Mo(110) surface with a 1/2 ML (2×1) oxygen overlayer in threefold sites, Mo atom (in C6H6Mo; bonded to 6 C, and to O and 3 Mo of the surface) of reacted Mo(C6H6)2 (split into C6H6Mo (on Mo and O) and C6H6 (with no bond to the surface)), at a coverage of 0.89/nm²
functional: PBEsol ΔSCF on r2SCAN+rVV10 geometries
remark: its lab check passed, but had no case like this; other products may be lower; less sure for a transition metal in a compound
Fermi-referenced Mo 3d5/2 XPS binding energy calibrated to a single measured peak: 227.58 eV
Mo 3d5/2 binding energy shift relative to the substrate peak: -0.31 eV